Relaxed structures from a DFT study of Pd on In's site in In2O3 (Ia-3); on the In site with 6 O at a mean 2.18 Å

They can include metastable forms, forms that only their symmetry keeps from distorting, and reference structures, such as a clean host or a free molecule. Many lattices were held, and may come from another functional. Learned potentials proposed many of the starting structures, and made any amorphous part.

A supercell with the defect (63 In, 96 O and 1 Pd atoms, net moment 1 μB), relaxed in HSE06:
160
Lattice="0 -10.157 -10.157 0 -10.157 10.157 -10.157 0 10.157" pbc="T T T"
In -2.187 -10.193 -7.622
O -0.963 -11.589 -6.397
O -1.418 -8.813 -6.081
In -2.542 -12.357 -5.07
In -0.006 -10.162 -5.073
In 0 -5.078 -5.078
O -1.421 -13.897 -4.101
O -3.649 -8.813 -4.114
O -4.112 -11.579 -3.728
O -0.969 -6.501 -3.742
O -1.347 -11.128 -3.648
In -0.001 -12.698 -2.882
In -2.191 -15.245 -2.533
In -2.891 -10.158 -2.537
In -2.193 -5.077 -2.545
In -5.087 -12.699 -2.191
In -0.002 -7.62 -2.196
O -3.737 -14.268 -1.419
O -6.443 -11.133 -1.429
O -1.347 -9.189 -1.42
O -0.976 -13.817 -1.341
O -4.117 -8.739 -1.348
O -0.961 -3.656 -1.345
O -1.412 -16.6 -0.966
O -3.673 -11.502 -0.963
O -1.423 -6.425 -0.979
In 0.001 -15.227 0.004
In -2.543 -13.039 0
In -7.65 -12.329 -0.019
In -5.096 -10.156 -0.004
In 0 -10.157 0
In -2.544 -7.965 -0.004
In -5.078 -5.079 0
In -0.001 -5.087 -0.004
In -2.544 -2.895 0.003
Pd 0 0 0
O -3.642 -16.582 0.969
O -1.42 -11.5 0.97
O -6.498 -8.81 0.972
O -3.662 -6.431 0.97
O -1.473 -1.396 1.023
O -0.903 -18.997 1.302
O -4.116 -13.807 1.342
O -6.1 -11.576 1.343
O -8.89 -11.066 1.343
O -0.972 -8.732 1.341
O -1.346 -14.26 1.421
O -3.739 -9.196 1.415
O -6.427 -6.049 1.422
O -1.346 -4.146 1.415
O -4.116 -3.67 1.35
In -5.079 -7.622 2.196
In -0.025 -2.538 2.179
In -2.884 -15.232 2.539
In -2.196 -10.156 2.537
In -7.299 -10.143 2.519
In -2.887 -5.088 2.542
In -5.093 -12.691 2.879
In -10.143 -7.64 2.867
In 0 -7.615 2.882
In -5.08 -2.545 2.891
O -1.336 -16.215 3.643
O -4.108 -16.652 3.732
O -6.426 -14.261 3.655
O -9.192 -13.808 3.722
O -0.97 -11.576 3.736
O -3.741 -11.127 3.651
O -8.812 -9.197 3.662
O -6.053 -8.737 3.735
O -4.108 -6.507 3.738
O -1.344 -6.053 3.667
O -6.426 -4.11 3.665
O -3.739 -0.978 3.666
O -3.661 -13.888 4.103
O -6.514 -11.492 4.097
O -1.421 -8.815 4.103
O -8.736 -6.429 4.108
O -3.658 -3.741 4.114
In -2.535 -17.432 5.066
In -5.079 -15.228 5.075
In -7.624 -13.036 5.072
In -2.544 -12.35 5.075
In -5.078 -10.157 5.078
In -7.613 -7.964 5.082
In -2.533 -7.278 5.085
In -5.078 -5.085 5.082
In 0 -5.078 5.079
In -7.622 -2.882 5.091
In -5.078 0 5.078
O -6.499 -16.573 6.043
O -1.421 -13.885 6.049
O -8.736 -11.499 6.054
O -3.643 -8.822 6.06
O -6.496 -6.426 6.054
O -6.049 -13.807 6.419
O -4.104 -11.577 6.422
O -9.187 -8.738 6.421
O -0.965 -6.506 6.435
O -6.049 -3.662 6.424
O -6.418 -19.336 6.491
O -3.731 -16.204 6.492
O -8.813 -14.261 6.49
O -1.345 -11.117 6.495
O -6.415 -9.186 6.505
O -3.731 -6.053 6.502
O -8.821 -4.099 6.514
In -5.077 -17.769 7.266
In -0.014 -12.673 7.29
In -5.064 -7.623 7.278
In -7.27 -15.226 7.615
In -7.961 -10.158 7.62
In -2.858 -10.171 7.638
In -7.273 -5.081 7.618
In -10.132 -17.776 7.978
In -5.078 -12.692 7.961
O -8.811 -16.168 8.742
O -3.73 -14.265 8.735
O -6.418 -11.117 8.742
O -8.811 -6.054 8.736
O -6.041 -16.644 8.807
O -9.185 -11.581 8.816
O -1.266 -9.248 8.814
O -4.057 -8.738 8.814
O -6.041 -6.506 8.815
O -9.254 -1.317 8.855
O -8.684 -18.918 9.134
O -6.495 -13.883 9.187
O -3.659 -11.504 9.185
O -8.737 -8.814 9.187
O -6.515 -3.732 9.188
In -7.613 -17.419 10.154
In -7.613 -12.349 10.161
In -5.061 -10.158 10.161
In -2.507 -7.984 10.176
In -7.614 -7.275 10.156
In -5.078 -5.078 10.157
O -8.733 -13.889 11.136
O -6.483 -8.812 11.12
O -8.745 -3.714 11.123
O -9.196 -16.658 11.502
O -6.04 -11.575 11.505
O -9.181 -6.497 11.498
O -8.809 -11.125 11.577
O -3.714 -9.181 11.586
O -6.42 -6.046 11.576
In -5.07 -7.614 12.348
In -10.155 -12.694 12.353
In -7.964 -15.237 12.702
In -7.267 -10.156 12.694
In -7.966 -5.069 12.69
O -8.81 -9.186 13.805
O -9.188 -13.813 13.899
O -6.045 -8.735 13.885
O -6.508 -11.501 14.271
O -8.736 -6.417 14.258
In -10.151 -10.152 15.23
In -7.615 -7.956 15.227
O -8.739 -11.501 16.238
O -9.194 -8.725 16.554
In -7.97 -10.121 17.779
